DFT results

[HISS] MnCo₂Se₆ in C2/m, No. 12, two-dimensional crystal, number of layers: 1 (remark: doubtful: the cells may be in different spin or electronic states, so their differences needn't come from the stated change): net magnetization = 0.32 μ_B/atom